Computed values

With r2SCAN+rVV10, we obtain for GeS2 [Fd-3m] a K_0 of 63 GPa. As measured, GeS2 (amorphous) has a bulk modulus of 13.5 GPa.
Calculations on YO [P-3m1] with r2SCAN meta-GGA yield a total magnetic moment per atom of 0.0 Bohr magnetons per atom.
With r2SCAN meta-GGA, we obtain for HfTi2Pb2C2 [R-3m] an E_f of -0.6 eV per atom.
With HSE06 hybrid DFT, we obtain for Ga12SbP11 [Cm] a calculated bandgap of 1.3 eV.
Calculations on BaIr2Si2 [I4/mmm] with r2SCAN meta-GGA yield a V/N of 21 Å³/atom.
Calculations on BaCa2P2 [P-3m1] with LAK yield an E_f of -1.3 eV per atom.
Calculations on Y2O2(CN2) [P-3m1] with r2SCAN+rVV10 yield a calculated bandgap of 4.3 eV.
With r2SCAN+rVV10, we obtain for the (110) surface of BaAl2Te4 [P4/nbm] a surface energy σ of 0.4 J/m^2.
Calculations on KZnAs [P63/mmc] with r2SCAN+rVV10 yield an E_f of -0.6 eV per atom.
With r2SCAN meta-GGA, we obtain for Zr6Pd16Ga7 [Fm-3m] a K_0 of 165 GPa.
With HSE06 hybrid DFT, we obtain for Ba2Sr2ZrW3O6N6 [R-3m] a calculated E_g^dir of 0.21 eV and a calculated band gap including spin-orbit coupling of 0.05 eV.
With r2SCAN+rVV10, against HSE06's band edges, we obtain for interstitial H in HgCd7Te8 [F-43m] an ionization energy of the deepest defect level, measured from the nearer band edge of 0.19 eV, a position of the defect's donor level below E_CBM of 0.19 eV, an energy of the defect's acceptor level (E_VBM = 0) of 1.09 eV and a formation energy of H_i⁺ at the VBM of 1.07 eV.